{"compound": "CuMoN2", "space_group": "P63/mmc", "method": "GGA-PBEsol", "remark": "doubtful", "density of states within about 0.2 eV of the Fermi level [states/eV per atom]": 0.664}